Hf6CNO (P312) (-3% uniaxial strain along [1-100]) was studied in MS-B86bl, where its density of states N(E) averaged over approximately EF ± 0.2 eV equals 0.664 states/eV per atom. Within DFT-PBEsol, GaSb3As4 (P-3m1, #164) (on the lattice of GaAl3As4) is found to have a density of states N(E) averaged over approximately EF ± 0.2 eV of 0.393 states/eV per atom. Ba2CuZnO4 (P4/mmm, #123) was studied in PBEsol+U, where its density of states N(E) averaged over approximately EF ± 0.2 eV equals 0.088 states/eV per atom. epsilon-TiO (-2.4% biaxial strain in the (10-10) plane, other dimensions held) was studied in AM05+U, where its density of states N(E) averaged over approximately EF ± 0.2 eV equals 0.105 states/eV per atom, its strain energy equals 22.32 meV atom⁻¹ and its average in-plane stress (tensile positive) equals -14.21 GPa. HfWCu4 (F-43m) was studied in DFT-PBEsol, where its density of states N(E) averaged over approximately EF ± 0.2 eV equals 1.251 states/eV per atom, its spin polarisation in the vicinity of the Fermi level equals 2.90 %, its arithmetic mean of the Voigt and Reuss shear moduli equals 63.52 GPa, its Hill Young's modulus EH equals 171.1 GPa, its stiffness matrix element C11 equals 269.3 GPa and its stiffness matrix element C12 equals 144.4 GPa. Within hybrid DFT (HSE06), CuInAu2Sn2 (R3m, #160) is found to have a density of states N(E) averaged over approximately EF ± 0.2 eV of 0.282 states/eV per atom. Within r²SCAN+rVV10, MnSi2 (I4/mcm, #140) is found to have a density of states N(E) averaged over approximately EF ± 0.2 eV of 0.507 states/eV per atom. Within HSE12+SOC, PdSi2 (Fm-3m, #225) (on the lattice of NiSi2) is found to have a density of states N(E) averaged over approximately EF ± 0.2 eV of 0.194 states/eV per atom and a ⟨vF⟩ of 7.413 10⁵ m/s. Within DFT (r2SCAN), Ir4N (Pm-3m, #221) (on the lattice of Co4N) is found to have a density of states N(E) averaged over approximately EF ± 0.2 eV of 0.850 states/eV per atom. Ti2IrSi3 (P4/mmm, #123) (on the lattice of Ru2IrSi3) was studied in DFT-PBEsol, where its density of states N(E) averaged over approximately EF ± 0.2 eV equals 0.854 states/eV per atom, its direction-averaged Drude plasma frequency equals 4.513 eV, its ħω_p,ab equals 4.816 eV, its Drude plasma energy ħω_p along the c axis equals 3.838 eV, its direction-averaged ρλ equals 9.564 10⁻¹⁶ Ω m² and its product of resistivity and electron mean free path in the ab plane equals 8.210 10⁻¹⁶ Ω m². LaIrBiO6 (P312) was studied in OFR2, where its density of states N(E) averaged over approximately EF ± 0.2 eV equals 0.471 states/eV per atom, its spin polarisation in the vicinity of the Fermi level equals -62.43 % and its maximum local spin moment equals 0.590 μ_B. Within SCAN, Ca2Pd3Ga (R-3m, #166) is found to have a density of states N(E) averaged over approximately EF ± 0.2 eV of 0.386 states/eV per atom.